DFT results

amorphous HfO2 with 6.7 F atoms/nm², surface Hf atom (bonded to 3 O and 3 F, and to O of the adsorbate; 2.7 Å below the adsorbate-free surface's top heavy atom) beside intact adsorbed CO2, 0.84 nm⁻² coverage | r²SCAN ΔSCF on r²SCAN+rVV10 geometries (remark: its lab check passed, but had no case like this; one small patch, and a learned potential made the glass; the surface is metastable, as it has a lower form; a bond of the surface opens; less sure for a transition metal in a compound) | Hf 4f7/2 core-level shift with respect to the substrate line 0.86 eV | Hf 4f7/2 initial-state shift vs. the substrate line 0.64 eV | final-state contribution to the Hf 4f7/2 core-level shift relative to the substrate peak 0.22 eV